{"compound": "(100) SrNi₂P₂ surface", "space_group": "I4/mmm", "system": "11.7 Å slab", "method": "r²SCAN", "mean distance to the nearest neighbour [Å]": 2.388, "distance between the film's outermost nuclei [Å]": 9.978, "shortest distance between two atoms [Å]": 2.154}
{"compound": "RbScF₂Cl₂", "space_group": "P4/mmm", "method": "r2SCANh", "computed widest gap near the Fermi level [eV]": 5.798, "computed gap between filled and empty levels [eV]": 5.798}
{"compound": "Sn5S6Se4", "space_group": "C2/m", "method": "PET-OMat-S+D3(BJ) (machine-learned potential)", "energy of formation [eV/atom]": -0.48}
{"compound": "ordered MoS₀.₆Se₁.₄", "space_group": "Cm", "system": "freestanding sheet, 1-layer slab", "method": "r2SCAN+D3(BJ)", "remark": "doubtful", "ionization energy [eV]": 5.76}
{"compound": "(110) RuPd₅GeSi₂ surface", "space_group": "Amm2", "system": "6.9 Å slab", "method": "r2SCAN+SOC", "remark": "doubtful: it includes the strain energy of another functional's geometry", "surface energy [J/m2]": 1.57}
{"compound": "RuCo₄Ni₃", "space_group": "Pmm2", "method": "r²SCAN", "remark": "doubtful", "energy of formation [eV/atom]": 0.07}
{"compound": "Pb₃O₄", "space_group": "P4₂/mbc", "system": "P dopant on an O site (P(O)) (site 2 of 2), sublattice concentration 1/16", "method": "HSE06", "computed widest gap near the Fermi level [eV]": 1.163, "computed gap between filled and empty levels [eV]": 1.163, "net spin moment of the cell [μB]": 1, "largest spin moment on one atom [μB]": 0.348, "lab value": "undoped Pb3O4 (P42/mbc): band gap = 2.1 eV (diffuse reflectance spectroscopy)"}
{"compound": "VPt4", "space_group": "I4/m", "system": "(100) surface, 9.2 Å film", "method": "PBEsol", "work function [eV]": 5.24}
{"compound": "RbAgH2Br4", "space_group": "I222", "system": "(010) surface, 12.1 Å film", "method": "PBEsol", "ionization energy [eV]": 5.93}
{"compound": "GaSe2", "space_group": "P-1", "system": "sheet, 2 layers", "method": "LDA", "ionization energy [eV]": 4.81}
{"compound": "(100) NiCu surface", "space_group": "Pnma", "system": "10.5 Å slab", "method": "HSEsol", "remark": "doubtful", "spin polarisation near the Fermi level [%]": -21.68}
{"compound": "CuAl₂Se₄", "space_group": "P4̄2m", "system": "neutral Al monovacancy (V(Al)), 28-site supercell", "method": "r²SCAN", "mean outward shift of the defect site's first shell of neighbours [Å]": -0.560, "largest shift of a host atom [Å]": 0.838}
{"compound": "TaNb₁₄Sb", "space_group": "P4/mmm", "system": "neutral Nb monovacancy (V(Nb)) (site 5 of 5), 32-site supercell", "method": "r²SCAN", "largest shift of a host atom [Å]": 0.163}
{"compound": "TlBr", "space_group": "P6₃/mmc", "method": "GW (G0W0 from r2SCAN)", "computed band gap [eV]": 3.60, "lab value": "TlBr (cubic, Pm-3m): band gap = 2.68 eV (298 K)"}
{"compound": "W₂MoVO₈", "system": "(010) slab, thickness: approx. 10 Å, indexing: ordered cell, substitution: S for outermost O", "method": "PBEsol", "remark": "doubtful: the cells may be in different spin or electronic states, so their differences needn't come from the stated change", "work function [eV]": 4.89}
{"compound": "(110) CaYPt₂ surface", "space_group": "P4/mmm", "system": "7.3 Å slab", "method": "r²SCAN", "computed band gap [eV]": 0.00}
{"compound": "Au₆Ag₂Ge", "space_group": "Cmmm", "method": "PET-MAD-S 1.6 (machine-learned potential)", "energy of formation [eV/atom]": 0.06}
{"compound": "Ni₂SiO₄", "space_group": "Fd3̄m", "system": "Se dopant on a Ni site (Se(Ni)), sublattice concentration 1/8", "method": "PBEsol+DMFT", "largest lasting moment of a d shell in the paramagnet [μB]": 1.894, "largest instantaneous moment of a d shell [μB]": 1.924}
{"compound": "(100) BaAl₂Sn₂ surface", "space_group": "P4/nmm", "system": "5.1 Å slab", "method": "TASK", "remark": "doubtful", "density of states within about 0.2 eV of the Fermi level [states/eV per atom]": 0.304}
{"compound": "Cr4Al5", "space_group": "I4/mmm", "method": "LDA", "net moment [μB/atom]": 0.17}
{"compound": "Zr₃TiMoC₅", "space_group": "Cm", "system": "neutral C monovacancy (V(C)) (site 5 of 5), 30-site supercell", "method": "r2SCAN+D3(BJ)-ATM", "density of states within about 0.4 eV of the Fermi level [states/eV per atom]": 0.219}
{"compound": "stannite Cu₂HgSnS₄", "method": "PBEsol", "lattice constant a [Å]": 5.538, "lattice constant c [Å]": 10.86, "lab value": "a = 5.58 Å (tetragonal)"}
{"compound": "Ge₂ZrF₈", "space_group": "C2/m", "system": "O dopant on a F site (O(F)) (site 3 of 3), sublattice concentration 1/32", "method": "LC-ωPBE", "computed gap between filled and empty levels [eV]": 8.127, "net spin moment of the cell [μB]": 1, "largest spin moment on one atom [μB]": 0.216}
{"compound": "Y₄O", "space_group": "Pm3̄m", "system": "neutral O monovacancy (V(O)), 35-site supercell", "method": "r²SCAN", "mean outward shift of the defect site's first shell of neighbours [Å]": 0.212, "largest shift of a host atom [Å]": 0.215}